First-principles data

a-Ta$_2$O$_5$ surface, OH coverage 4.7 nm⁻², reaction O-H* + O-Hf(NMe2)3* → (O)2Hf(NMe2)2* + HNMe2 (later ligand exchange; following O-H* + Hf(NMe2)4 → O-Hf(NMe2)3* + HNMe2; the grafted Hf is bonded to one O and one OH of the surface), surface cell area 1.27 nm² by r2SCAN+rVV10 (remark: one patch of a glass that a learned potential made) => d(H–N) at the TS (bond formed) 1.48 Å, d(Hf–O) at the TS (bond formed) 2.16 Å, R(O-H) in the transition-state geometry, bond broken 1.13 Å, R(Hf-N) in the transition-state geometry, bond broken 2.11 Å, lower bound on the imaginary mode frequency at the first-order saddle point 480 cm-1
amorphous SiO2 with 4.1 OH per nm², reaction O-H* + O-Zr(NEtMe)3* → (O)2Zr(NEtMe)2* + HNEtMe (later ligand exchange; following O-H* + Zr(NEtMe)4 → O-Zr(NEtMe)3* + HNEtMe; the grafted Zr is bonded to one O of the surface), 1.45 nm² cell by r2SCAN+rVV10 (remark: one patch of a glass that a learned potential made) => d(H–N) at the TS (bond formed) 1.28 Å, d(Zr–O) at the TS (bond formed) 3.23 Å, R(O-H) in the transition-state geometry, bond broken 1.20 Å, R(Zr-N) in the transition-state geometry, bond broken 2.17 Å, lower bound on the imaginary mode frequency at the first-order saddle point 579 cm-1
amorphous Si$_3$N$_4$ with surface densities of 4.3 NH$_2$ and 4.3 NH per nm², reaction C2H7ClNSi* + H* → C2H8ClNSi at a full inhibitor layer of dichlorodimethylsilane (bound by SiMe2Cl2 + H* → SiC2H6Cl* + HCl; 2.6 per nm²), 1.16 nm² surface unit cell by r2SCAN+rVV10 (remark: one patch of a glass that a learned potential made; the slab has a lower form) => d$_{TS}$(H–N) of the bond formed in the reaction 1.27 Å, N–H separation at the saddle point for the bond that breaks 1.45 Å, N–Si separation at the saddle point for the bond that breaks 1.85 Å, lower bound on the saddle-point imaginary frequency 1403 cm-1, ΔZPE‡ -0.11 eV
hydroxylated wurtzite ZnO(0001) (5.6 bridging OH nm⁻²), reaction O-H* + ZrCp(NMe2)3 → O-Zr(C5H5)(NMe2)2* + HNMe2 (first ligand exchange), surface cell area 1.08 nm² by r2SCAN+rVV10 (remark: other bonds change too; the polar slab has an unscreened field) => d(H–N) at the TS (bond formed) 1.43 Å, d(Zr–O) at the TS (bond formed) 2.09 Å, R(O-H) in the transition-state geometry, bond broken 1.10 Å, R(Zr-N) in the transition-state geometry, bond broken 2.37 Å, lower bound on the imaginary mode frequency at the first-order saddle point 312 cm-1
Ge(100)-(2×1) with 0.5 ML SH and 0.5 ML H, one of each per dimer, every SH on the same side of the dimer row, reaction S-H* + SiMe3(NMe2) → S-SiMe3* + HNMe2 (first ligand exchange), surface cell area 1.28 nm² by r2SCAN+rVV10 (remark: the saddle covers only part of the step) => d(H–N) at the TS (bond formed) 1.02 Å, d(Si–S) at the TS (bond formed) 2.55 Å, R(S-H) in the transition-state geometry, bond broken 2.37 Å, R(Si-N) in the transition-state geometry, bond broken 2.10 Å, lower bound on the imaginary mode frequency at the first-order saddle point 69 cm-1
hydroxylated rutile SnO2(110), with 4.7 terminal OH and 4.7 bridging OH per nm², reaction O-H* + O-Sn(NMe2)3* → (O)2Sn(NMe2)2* + HNMe2 (later ligand exchange; following O-H* + Sn(NMe2)4 → O-Sn(NMe2)3* + HNMe2; the grafted Sn is bonded to one O and one OH of the surface), 1.29 nm² cell by r2SCAN+rVV10 (remark: sensitive to the slab's thickness) => d(H–N) at the TS (bond formed) 1.65 Å, R(O-H) in the transition-state geometry, bond broken 1.02 Å, R(Sn-N) in the transition-state geometry, bond broken 2.12 Å, lower bound on the imaginary mode frequency at the first-order saddle point 559 cm-1
amorphous Si2N2O with 1.7 NH2, 3.4 OH and 3.4 NH per nm², reaction O-H* + Hf(NMe2)4 → O-Hf(NMe2)3* + HNMe2 (with further changes of bonds; Hf(NMe2)4 = tetrakis(dimethylamido)hafnium), 1.18 nm² cell by r2SCAN+rVV10 (remark: one patch of a glass that a learned potential made; the slab has a lower form) => d$_{TS}$(H–N) of the bond formed in the reaction 1.04 Å, d$_{TS}$(Hf–O) of the bond formed in the reaction 2.85 Å, O–H separation at the saddle point for the bond that breaks 1.72 Å, Hf–N separation at the saddle point for the bond that breaks 2.35 Å, lower bound on the saddle-point imaginary frequency 38 cm-1, zero-point correction to the TS energy referenced to the separated reactants 0.35 eV
H-saturated Si(100)-(2×1) dimer surface, one H per dimer atom, reaction Si-H* + Zr(NMe2)4 → Si-Zr(NMe2)3* + HNMe2 (ligand exchange on a hydrogen-ended surface), surface cell area 1.18 nm² by r2SCAN+rVV10 => d(H–N) at the TS (bond formed) 1.33 Å, d(Zr–Si) at the TS (bond formed) 4.46 Å, R(Si-H) in the transition-state geometry, bond broken 1.81 Å, R(Zr-N) in the transition-state geometry, bond broken 2.18 Å, lower bound on the imaginary mode frequency at the first-order saddle point 928 cm-1